Simulation summary

r2SCAN+rVV10 run on C14H9ClN4O5S (space group P-1) finished: mean C Bader volume = 9.8 Å³, mean H Bader volume = 4.9 Å³, mean O Bader volume = 15.6 Å³, mean N Bader volume = 10.3 Å³, mean S Bader volume = 30.8 Å³, mean Cl Bader volume = 28.4 Å³
DFT-r2SCAN run on AgIn(SO4)2 (space group R-3) finished: mean Ag Bader volume = 19.4 Å³, mean In Bader volume = 11.2 Å³, mean S Bader volume = 3.4 Å³, mean O Bader volume = 13.8 Å³